Calculated properties

- Po2Te (space group P-3m1): optB86b-vdW net spin moment 0.0 μ_B/atom